Calculated properties

compound	symmetry	functional	atomic volume [Å^3/atom]
chalcopyrite CdSnAs₂	I4̄2d, no. 122	r2SCAN+rVV10	28.0